Computed values

| crystal | symmetry | method | result |
|---|---|---|---|
| CrV3Se8 | #164 | DFT (LDA) | density of states within about 0.4 eV of the Fermi energy 0.765 states/eV per atom; spin polarization near the Fermi level -6.86 %; largest single-site spin moment (m_max) 2.157 μ_B |
| LaSr2SbO6 | #12 | GW (G0W0 from HSE06) | computed E_gap 6.1 eV |